Simulation summary

An In atom (with a share of the trapped electrons; neighbours O at 2.10, 2.13, 2.15 and 2.20 Å; nearest metal Ga at 2.97 Å; 3.29 Å from the defect) at interstitial H (charge -1; as a hydroxyl; nearest metals Zn at 2.4 Å, Ga at 2.4 Å, Zn at 2.7 Å, In at 3.1 Å and In at 3.3 Å) in non-crystalline InGaZnO4 was studied in HSE06 ΔSCF on r²SCAN geometries (remark: not checked against measurements; a learned potential made the glass; metals trap two of the electrons, and in HSE06 such forms are almost never as stable as charge +1; includes a lasting rearrangement of the glass; without the cell's charged background, about 0.2 eV higher per unit of positive charge), where its core-level In 3d binding-energy shift (relative to its element's mean in the defect-free film) equals -0.31 eV.